Q: What does SevenNet-l3i5 (machine-learned potential) give for ordered Ta0.25Nb1.75Mo (I4/mmm)?
A: The volume per atom is 17.4 Å³/atom.

Task: estimate the vdW-DF-C09 result for Ta9Sn2Pb (C2/m) (-3.6% biaxial strain in the (100) plane).
Answer: calculated band gap Eg 0.00 eV

Task: estimate the r²SCAN result for Sr5Al (R32) (lattice fixed to that of Sr5Mg) (remark: doubtful: the average over energy may be far from the value at the Fermi level itself, and can even change the other way).
Answer: density of electronic states g(E) within roughly 0.2 eV on either side of the Fermi level 1.175 states/eV per atom

Q: What does rVV10+SOC give for Ti3S3Se2Te (P3m1) (lattice fixed to that of Mo3S3Se2Te)?
A: The density of electronic states g(E) within roughly 0.2 eV on either side of the Fermi level is 0.751 states/eV per atom.

Q: What does vdW-DF3-opt1 give for K2MgZrS4 (P2/m)?
A: The effective mass of electrons is 0.55 m_e.

Task: estimate the r2SCAN+D3(BJ) result for solid hydrogen peroxide (HO) (P41212) (under 4 GPa).
Answer: lowest zone-center optical phonon frequency (negative if imaginary) 118.7 cm-1

Task: estimate the HSE result for WAlC2 (P3m1) (remark: without LO-TO splitting).
Answer: ω_max(Γ) 822 cm-1

Q: What does r²SCAN give for scandium orthovanadate (P2/c)?
A: The effective mass of electrons is 3.31 m_e.

Q: What does GGA-PBEsol give for AlB3P4 (Cm)?
A: The longitudinal wave speed cL in a polycrystal is 9.787 km s⁻¹, the S-wave velocity of the polycrystalline material is 6.006 km s⁻¹ and the θD^el is 826.2 K.

Q: What does r2SCAN+rVV10 give for WCo (Pmma) (-0.75% isotropic strain within the (001) plane)?
A: The density of electronic states g(E) within roughly 0.2 eV on either side of the Fermi level is 0.811 states/eV per atom, the Fermi-surface average of vF is 4.050 10⁵ m/s, the total energy per atom referenced to zero strain is 2.675 meV/atom and the average in-plane stress (σxx + σyy)/2 (tensile > 0) is -4.535 GPa.

Q: What does HSE give for MgHfPtZn (F-43m)?
A: The elastic modulus C44 is 80.32 GPa, the Poisson's ratio (Voigt–Reuss–Hill average) is 0.324, the longitudinal wave speed cL in a polycrystal is 4.190 km s⁻¹, the S-wave velocity of the polycrystalline material is 2.136 km s⁻¹ and the θD^el is 277.2 K.

Task: estimate the PET-OMat-S (machine-learned potential) result for MgZrPdGa (F-43m).
Answer: volume per atom 17.9 Å³/atom

Q: What does r²SCAN give for ScVB4 (Immm)?
A: The density of electronic states g(E) within roughly 0.2 eV on either side of the Fermi level is 0.178 states/eV per atom, the free-carrier plasma energy averaged over all directions is 3.052 eV and the (ρλ)_avg over directions is 25.93 10⁻¹⁶ Ω m².

Q: What does PET-OMat-S (machine-learned potential) give for NbPd2 (Immm)?
A: The lowest zone-center optical phonon frequency (negative if imaginary) is 126.9 cm-1.

Task: estimate the PET-OMat-S (machine-learned potential) result for Ca4Pt (P2/m).
Answer: volume per atom 36.7 Å³/atom

Task: estimate the r²SCAN result for Si3Ge2Sn (I-4m2) (uniaxial strain ∥ [001]: +2.4%, transverse dimensions constant).
Answer: average nearest-neighbor distance ⟨dNN⟩ 2.456 angstrom, minimum distance from Sn to its nearest neighbors 2.612 angstrom and largest Sn–ligand distance in the first coordination shell 2.612 angstrom

Q: What does EAM (force field) give for TaPd (P4/nmm) (+1.6% [100] uniaxial strain) (remark: without LO-TO splitting)?
A: The ω_max(Γ) is 162 cm-1.

Q: What does r2SCAN+rVV10 give for calcium dioxide (I41/amd) (remark: doubtful: it includes the strain energy of another functional's geometry)?
A: The energy per atom referenced to the Immm structure is 835.0 meV/atom.

Task: estimate the r²SCAN result for Sc2Cu3Zn (P-3m1).
Answer: density ρ 6.232 g/cc, average nearest-neighbor distance ⟨dNN⟩ 2.663 angstrom, a-axis length 4.418 angstrom, lattice constant c 5.453 angstrom and average distance from the Cu site to its 8 nearest neighbors 2.717 angstrom

Task: estimate the r²SCAN result for InAl3N3As (R3m) (-0.75% isotropic strain within the (0001) plane).
Answer: lowest zone-center optical phonon frequency (negative if imaginary) 79.77 cm-1

Q: What does PET-OMat-S (machine-learned potential) give for Pb2HgSn2S5 (R-3m) (remark: without LO-TO splitting)?
A: The ω_max(Γ) is 223 cm-1.

Task: estimate the LAK result for PbZn4Te2Se3 (Cm) (remark: doubtful: it includes the strain energy of another functional's geometry).
Answer: ΔHf -0.66 eV/atom

Q: What does PET-OMat-S (machine-learned potential) give for Hf2MnAu (P4/mmm)?
A: The modulus of rigidity (Hill average) is 46.87 GPa, the aggregate Young's modulus Y (VRH) is 126.7 GPa, the elastic modulus C11 is 226.3 GPa, the elastic modulus C12 is 81.37 GPa, the elastic modulus C13 is 117.6 GPa and the elastic modulus C33 is 189.5 GPa.

Task: estimate the HISS result for TaPtAl (F-43m).
Answer: volume per atom 18.1 Å³/atom

Q: What does HSE12s+SOC give for NbCoGe (P63mc)?
A: The density of electronic states g(E) within roughly 0.2 eV on either side of the Fermi level is 0.223 states/eV per atom.

Q: What does PET-MAD-S 1.6 (machine-learned potential) give for barium diazenide (C2/c) (remark: without LO-TO splitting)?
A: The ω_max(Γ) is 1595 cm-1.

Task: estimate the revTPSS result for CuPd2 (I4/mmm).
Answer: density of electronic states g(E) within roughly 0.2 eV on either side of the Fermi level 1.240 states/eV per atom and Fermi-surface average of vF 3.071 10⁵ m/s

Task: estimate the GGA-PBEsol result for BaAg2Pb2 (I4/mmm).
Answer: volume per atom 28.0 Å³/atom

Measurements on Bi2O3 (P21/c) find a static permittivity of 18.2 (298 K, at 2 MHz).
Task: estimate the r²SCAN result for alpha-Bi2O3 (P21/c).
Answer: static dielectric constant ε0 31.8

Task: estimate the HSE result for Ti4Al3 (P6/mmm) (+3% [1-100]/[0001] shear strain).
Answer: density of electronic states g(E) within roughly 0.2 eV on either side of the Fermi level 0.392 states/eV per atom, total energy per atom referenced to zero strain 4.680 meV/atom and shear component of the stress tensor 3.088 GPa

Task: estimate the GGA-PBEsol result for Mg6SSe2Te3 (Pm) (+2.4% biaxial strain in the (100) plane).
Answer: volume per atom 29.4 Å³/atom

Q: What does SOGGA give for YTiInGa (F-43m) (remark: not the ground state)?
A: The lowest zone-center optical phonon frequency (negative if imaginary) is 136.1 cm-1.